{"formula": "L12 Al3Sc(111) / 4 atomic planes of bcc W(110) / L12 Al3Sc(111) junction", "case": "stacked bottom to top, 3:12:3 surface unit cells, max. strain 2.6%, parallel close-packed directions, aligned electrodes", "xc": "LAK + Landauer transport", "remark": "the same calculation in r2SCAN missed its lab check on sharp joins of pure metals; an idealized interface", "ASR (area-specific resistance) [fΩ m²]": 4.79, "mean reflection coefficient for electrons [%]": 72.5, "Landauer conductance per unit cross-sectional area [×10¹⁵ S/m²]": 0.1514}
{"formula": "(303̄2)[12̄10] symmetrical tilt boundary in hexagonal close-packed zirconium", "xc": "PBEsol + Landauer transport", "remark": "the same calculation in r2SCAN missed its lab check; a lower structure may exist; may depend on the cell's size", "ASR (area-specific resistance) [fΩ m²]": 2.19, "mean reflection coefficient for electrons [%]": 53.7, "Landauer conductance per unit cross-sectional area [×10¹⁵ S/m²]": 0.2447}
{"formula": "hcp Ru(101̄0)/6.9 O atoms per nm²/hcp Ru(101̄0) junction", "case": "stack given from the bottom upwards, close-packed rows aligned", "xc": "PBEsol + Landauer transport", "remark": "the same calculation in r2SCAN missed its lab check on sharp joins of pure metals; an idealized interface", "ASR (area-specific resistance) [fΩ m²]": 0.695, "mean reflection coefficient for electrons [%]": 49.5, "Landauer conductance per unit cross-sectional area [×10¹⁵ S/m²]": 0.7116}
{"formula": "aluminum replacing nickel at an asymmetric Σ27 (1 4̄ 1)/(1̄1 4̄ 5) grain boundary with 35.4° misorientation in CsCl-structured NiAl", "case": "lowest-energy configuration found, 1.92 antisites/nm²", "xc": "r2SCAN + Landauer transport", "remark": "this method missed its lab check on pure metals' clean boundaries", "ASR (area-specific resistance) [fΩ m²]": 0.678, "mean electron reflectance with the (1 4̄ 1) grain as the incident side [%]": 40.1, "mean electron reflectance with the (1̄1 4̄ 5) grain as the incident side [%]": 41.5, "Landauer conductance per unit cross-sectional area [×10¹⁵ S/m²]": 0.6016}
{"formula": "fcc Ir(111)/H/fcc Ir(111) junction with 6.9 H atoms per nm²", "case": "layers listed bottom to top, parallel close-packed rows, the two electrodes aligned", "xc": "LAK + Landauer transport", "remark": "the same calculation in r2SCAN missed its lab check on sharp joins of pure metals; an idealized interface", "ASR (area-specific resistance) [fΩ m²]": 0.137, "mean reflection coefficient for electrons [%]": 20.2, "Landauer conductance per unit cross-sectional area [×10¹⁵ S/m²]": 1.480}
{"formula": "the C11b MoSi2(110) / 4 atomic planes of bcc Mo(110) / C11b MoSi2(110) junction", "case": "listed from the bottom up, matched at 4:10:4 surface cells, strained by up to 0.9%, each crystal's close-packed rows turned from the last one's by 4° then 4°", "xc": "r2SCAN + Landauer transport", "remark": "this method missed its lab check on sharp joins of pure metals; an idealized interface; sensitive to the cell, as the crystal has few channels", "ASR (area-specific resistance) [fΩ m²]": 20.2, "mean reflection coefficient for electrons [%]": 69.5, "Landauer conductance per unit cross-sectional area [×10¹⁵ S/m²]": 0.03443}
{"formula": "Σ15 (5-12)[11-2] symmetric tilt grain boundary in fcc Cu", "xc": "LAK + Landauer transport", "remark": "the same calculation in r2SCAN missed its lab check", "ASR (area-specific resistance) [fΩ m²]": 0.132, "mean reflection coefficient for electrons [%]": 13.1, "Landauer conductance per unit cross-sectional area [×10¹⁵ S/m²]": 0.9907}
{"formula": "[11̄0] asymmetric tilt boundary Σ3(332̄)/(1̄ 1̄ 14) in BCC Ta", "xc": "PBEsol + spin-orbit coupling + Landauer transport", "remark": "the same calculation in r2SCAN missed its lab check", "ASR (area-specific resistance) [fΩ m²]": 0.518, "mean electron reflectance with the (332̄) grain as the incident side [%]": 47.2, "mean electron reflectance with the (1̄ 1̄ 14) grain as the incident side [%]": 48.8, "Landauer conductance per unit cross-sectional area [×10¹⁵ S/m²]": 0.9262}